Q: What does r²SCAN give for CuBaO₂Br (Cmcm)?
A: The electron DOS mass mde is 7.2 mₑ, the effective conduction band density of states (300 K) is 4.8e+20 cm⁻³, the E_CB2 − E_CB1 is 0.00 eV, the effective mass (holes) is 2.0 mₑ, the mdh* is 2.2 mₑ and the valence band effective density of states Nv at room temperature is 8.4e+19 cm⁻³.

Q: What does r²SCAN+U+rVV10 give for VInScCl₆ (P3̄1c)?
A: The electron DOS mass mde is 7.9 mₑ, the effective conduction band density of states (300 K) is 5.6e+20 cm⁻³, the energy of the next same-spin conduction band above the lowest conduction band is 0.01 eV, the effective mass (holes) is 16 mₑ, the mdh* is 16 mₑ and the valence band effective density of states Nv at room temperature is 1.6e+21 cm⁻³.

Task: estimate the r²SCAN result for Mo₄BiCs₅O₁₆ (C2/c).
Answer: electron DOS mass mde 4.5 mₑ, effective conduction band density of states (300 K) 2.4e+20 cm⁻³, E_CB2 − E_CB1 0.00 eV, effective mass (holes) 5.6 mₑ, mdh* 6.4 mₑ and valence band effective density of states Nv at room temperature 4.1e+20 cm⁻³

Task: estimate the r²SCAN+rVV10 result for ZnC₂H₆ (P2₁/c).
Answer: electron DOS mass mde 2.4 mₑ, effective conduction band density of states (300 K) 9.3e+19 cm⁻³, E_CB2 − E_CB1 0.17 eV, effective mass (holes) 1.8 mₑ, mdh* 8.4 mₑ and valence band effective density of states Nv at room temperature 6.1e+20 cm⁻³

Task: estimate the r²SCAN result for kotoite-type cadmium orthoborate.
Answer: electron DOS mass mde 0.38 mₑ, effective conduction band density of states (300 K) 5.8e+18 cm⁻³, E_CB2 − E_CB1 1.85 eV, effective mass (holes) 1.5 mₑ, mdh* 1.8 mₑ and valence band effective density of states Nv at room temperature 5.9e+19 cm⁻³

Task: estimate the r²SCAN result for Cr₂GaBiS₆ (P2₁/m).
Answer: electron DOS mass mde 5.0 mₑ, effective conduction band density of states (300 K) 2.8e+20 cm⁻³, energy of the next same-spin conduction band above the lowest conduction band 0.00 eV, effective mass (holes) 1.8 mₑ, mdh* 1.3 mₑ and valence band effective density of states Nv at room temperature 3.8e+19 cm⁻³

Task: estimate the r²SCAN+rVV10 result for Pb₃CaBr₈ (R3̄m).
Answer: electron DOS mass mde 0.59 mₑ, effective conduction band density of states (300 K) 1.1e+19 cm⁻³, E_CB2 − E_CB1 0.09 eV, effective mass (holes) 2.1 mₑ, mdh* 3.5 mₑ and valence band effective density of states Nv at room temperature 1.6e+20 cm⁻³

Task: estimate the r²SCAN+rVV10 result for UBa₂Rb₃Se₆ (C2/m).
Answer: electron DOS mass mde 6.0 mₑ, effective conduction band density of states (300 K) 3.7e+20 cm⁻³, energy of the next same-spin conduction band above the lowest conduction band 0.01 eV, mdh* 20 mₑ, valence band effective density of states Nv at room temperature 2.2e+21 cm⁻³ and valence-band separation Ev1 − Ev2 within the VBM spin channel 0.11 eV

Task: estimate the r²SCAN+rVV10 result for C₁₂H₈F₆O₃ (P1̄).
Answer: electron DOS mass mde 7.5 mₑ, effective conduction band density of states (300 K) 5.1e+20 cm⁻³, E_CB2 − E_CB1 0.00 eV, effective mass (holes) 10 mₑ, mdh* 11 mₑ and valence band effective density of states Nv at room temperature 9.4e+20 cm⁻³

Task: estimate the r²SCAN result for RbCs₂F₃ (Immm).
Answer: electron DOS mass mde 0.44 mₑ, effective conduction band density of states (300 K) 7.3e+18 cm⁻³, E_CB2 − E_CB1 1.12 eV, effective mass (holes) 2.3 mₑ, mdh* 6.8 mₑ and valence band effective density of states Nv at room temperature 4.5e+20 cm⁻³

Q: What does r²SCAN+U+rVV10 give for MnCs₃Br₅ (I4/mcm)?
A: The electron DOS mass mde is 1.5 mₑ, the effective conduction band density of states (300 K) is 4.6e+19 cm⁻³, the energy of the next same-spin conduction band above the lowest conduction band is 0.03 eV, the separation between the spin-up and spin-down conduction band minima is 0.04 eV, the effective mass (holes) is 4.8 mₑ and the mdh* is 4.6 mₑ.

Task: estimate the r²SCAN result for LiAcNH (P4/nmm).
Answer: electron DOS mass mde 0.42 mₑ, effective conduction band density of states (300 K) 6.8e+18 cm⁻³, E_CB2 − E_CB1 1.75 eV, effective mass (holes) 0.64 mₑ, mdh* 2.9 mₑ and valence band effective density of states Nv at room temperature 1.2e+20 cm⁻³

Task: estimate the r²SCAN result for Pu₂CaB₁₀O₁₉ (C2).
Answer: electron DOS mass mde 15 mₑ, effective conduction band density of states (300 K) 1.4e+21 cm⁻³, energy of the next same-spin conduction band above the lowest conduction band 0.00 eV, separation between the spin-up and spin-down conduction band minima 1.64 eV, mdh* 18 mₑ and valence band effective density of states Nv at room temperature 1.9e+21 cm⁻³

Task: estimate the r²SCAN result for CsH₃FPO₄ (Pbca).
Answer: electron DOS mass mde 0.51 mₑ, effective conduction band density of states (300 K) 9.1e+18 cm⁻³, E_CB2 − E_CB1 0.59 eV, effective mass (holes) 41 mₑ, mdh* 24 mₑ and valence band effective density of states Nv at room temperature 2.9e+21 cm⁻³

Q: What does r²SCAN give for CeLaH₂Se₂ (P6̄m2)?
A: The electron DOS mass mde is 0.98 mₑ, the effective conduction band density of states (300 K) is 2.4e+19 cm⁻³, the energy of the next same-spin conduction band above the lowest conduction band is 0.08 eV, the mdh* is 22 mₑ, the valence band effective density of states Nv at room temperature is 2.7e+21 cm⁻³ and the valence-band separation Ev1 − Ev2 within the VBM spin channel is 0.00 eV.

Q: What does r²SCAN+rVV10 give for Cu2CdSnTe3Se (Cm)?
A: The electron DOS mass mde is 0.20 mₑ, the effective conduction band density of states (300 K) is 2.3e+18 cm⁻³, the E_CB2 − E_CB1 is 1.61 eV, the effective mass (holes) is 0.56 mₑ, the mdh* is 0.92 mₑ and the valence band effective density of states Nv at room temperature is 2.2e+19 cm⁻³.

Q: What does r²SCAN+rVV10 give for Al₂Rb₄S₅ (Pna2₁)?
A: The electron DOS mass mde is 0.34 mₑ, the effective conduction band density of states (300 K) is 5e+18 cm⁻³, the E_CB2 − E_CB1 is 0.66 eV, the effective mass (holes) is 9.1 mₑ, the mdh* is 9.6 mₑ and the valence band effective density of states Nv at room temperature is 7.5e+20 cm⁻³.

Q: What does r²SCAN+rVV10 give for BeFr₂Te₂ (Ibam)?
A: The electron DOS mass mde is 0.22 mₑ, the effective conduction band density of states (300 K) is 2.6e+18 cm⁻³, the E_CB2 − E_CB1 is 0.62 eV, the effective mass (holes) is 1.5 mₑ, the mdh* is 1.9 mₑ and the valence band effective density of states Nv at room temperature is 6.6e+19 cm⁻³.

Task: estimate the r²SCAN+rVV10 result for SrSnSe2 (Cm).
Answer: electron DOS mass mde 0.51 mₑ, effective conduction band density of states (300 K) 9.3e+18 cm⁻³, E_CB2 − E_CB1 0.37 eV, effective mass (holes) 0.15 mₑ, mdh* 0.24 mₑ and valence band effective density of states Nv at room temperature 2.9e+18 cm⁻³

Task: estimate the r²SCAN+rVV10 result for U₃LaRb₄Te₈ (R3̄m).
Answer: electron DOS mass mde 0.54 mₑ, effective conduction band density of states (300 K) 1e+19 cm⁻³, energy of the next same-spin conduction band above the lowest conduction band 0.00 eV, separation between the spin-up and spin-down conduction band minima 0.33 eV, effective mass (holes) 1.0 mₑ and mdh* 0.97 mₑ

Q: What does r²SCAN give for CuCmOTe (P4/nmm)?
A: The electron DOS mass mde is 4.3 mₑ, the effective conduction band density of states (300 K) is 2.3e+20 cm⁻³, the energy of the next same-spin conduction band above the lowest conduction band is 0.22 eV, the effective mass (holes) is 0.51 mₑ, the mdh* is 2.1 mₑ and the valence band effective density of states Nv at room temperature is 7.7e+19 cm⁻³.

Task: estimate the r²SCAN result for ZnBi₂O₄ (P4₂/mbc).
Answer: electron DOS mass mde 4.9 mₑ, effective conduction band density of states (300 K) 2.7e+20 cm⁻³, E_CB2 − E_CB1 0.00 eV, effective mass (holes) 5.0 mₑ, mdh* 15 mₑ and valence band effective density of states Nv at room temperature 1.5e+21 cm⁻³

Task: estimate the r²SCAN+U result for Ti₂Fe₂O₇ (C2/m).
Answer: electron DOS mass mde 14 mₑ, effective conduction band density of states (300 K) 1.3e+21 cm⁻³, energy of the next same-spin conduction band above the lowest conduction band 0.00 eV, effective mass (holes) 1.7 mₑ, mdh* 1.9 mₑ and valence band effective density of states Nv at room temperature 6.5e+19 cm⁻³

Task: estimate the r²SCAN+rVV10 result for Ba2GeTe2F2 (P-4m2).
Answer: electron DOS mass mde 0.40 mₑ, effective conduction band density of states (300 K) 6.4e+18 cm⁻³, E_CB2 − E_CB1 1.73 eV, effective mass (holes) 0.78 mₑ, mdh* 2.6 mₑ and valence band effective density of states Nv at room temperature 1.1e+20 cm⁻³

Task: estimate the r²SCAN+rVV10 result for C6H6N4O (P21/c).
Answer: electron DOS mass mde 6.5 mₑ, effective conduction band density of states (300 K) 4.1e+20 cm⁻³, E_CB2 − E_CB1 0.00 eV, effective mass (holes) 1.6 mₑ, mdh* 2.0 mₑ and valence band effective density of states Nv at room temperature 7.1e+19 cm⁻³

Q: What does r²SCAN give for InSc₂CuS₄ (Cmcm)?
A: The electron DOS mass mde is 0.81 mₑ, the effective conduction band density of states (300 K) is 1.8e+19 cm⁻³, the E_CB2 − E_CB1 is 0.08 eV, the effective mass (holes) is 0.51 mₑ, the mdh* is 0.54 mₑ and the valence band effective density of states Nv at room temperature is 9.9e+18 cm⁻³.

Q: What does r²SCAN+U give for SrCoTaO5 (C2/c)?
A: The electron DOS mass mde is 10 mₑ, the effective conduction band density of states (300 K) is 7.9e+20 cm⁻³, the energy of the next same-spin conduction band above the lowest conduction band is 0.00 eV, the effective mass (holes) is 5.7 mₑ, the mdh* is 9.1 mₑ and the valence band effective density of states Nv at room temperature is 6.9e+20 cm⁻³.

Q: What does r²SCAN give for Pu₂NaK₃O₉ (P3̄m1)?
A: The electron DOS mass mde is 8.3 mₑ, the effective conduction band density of states (300 K) is 6e+20 cm⁻³, the energy of the next same-spin conduction band above the lowest conduction band is 0.00 eV, the effective mass (holes) is 3.6 mₑ, the mdh* is 8.8 mₑ and the valence band effective density of states Nv at room temperature is 6.5e+20 cm⁻³.

Q: What does r²SCAN+rVV10 give for K₃AsSe₃ (P2₁3)?
A: The electron DOS mass mde is 14 mₑ, the effective conduction band density of states (300 K) is 1.3e+21 cm⁻³, the E_CB2 − E_CB1 is 0.00 eV, the effective mass (holes) is 8.9 mₑ, the mdh* is 12 mₑ and the valence band effective density of states Nv at room temperature is 1e+21 cm⁻³.

Q: What does r²SCAN give for RbAsIF₃ (P1̄)?
A: The electron DOS mass mde is 3.1 mₑ, the effective conduction band density of states (300 K) is 1.4e+20 cm⁻³, the E_CB2 − E_CB1 is 0.00 eV, the effective mass (holes) is 5.5 mₑ, the mdh* is 8.2 mₑ and the valence band effective density of states Nv at room temperature is 5.9e+20 cm⁻³.

Task: estimate the r²SCAN+rVV10 result for FrCl₅ (C2/m).
Answer: electron DOS mass mde 3.0 mₑ, effective conduction band density of states (300 K) 1.3e+20 cm⁻³, E_CB2 − E_CB1 0.48 eV, effective mass (holes) 2.6 mₑ, mdh* 5.3 mₑ and valence band effective density of states Nv at room temperature 3e+20 cm⁻³

Q: What does r²SCAN+U give for Ni₂Fe₃SbP₆O₂₄ (R3)?
A: The electron DOS mass mde is 20 mₑ, the effective conduction band density of states (300 K) is 2.2e+21 cm⁻³, the energy of the next same-spin conduction band above the lowest conduction band is 0.01 eV, the separation between the spin-up and spin-down conduction band minima is 0.12 eV, the effective mass (holes) is 3.6 mₑ and the mdh* is 3.8 mₑ.